Simulation summary

[DFT (PBE)] As (Cmmm): formation energy = 0.15 eV per atom [measured: As (γ, yellow, cubic): formation enthalpy 3.5 kcal/mol (298 K, relative to gray alpha As)]
[r2SCAN meta-GGA] C11b Cr2Al (I4/mmm), no spin: mean atomic volume = 12.3 Å³ per atom
[DFT (PBE)] LiZrCo4 intermetallic (F-43m): net magnetization = 0.72 Bohr magnetons per atom
[r²SCAN+U] FeVO5P (P-1): computed smallest direct band-gap energy Eg,dir = 0.51 eV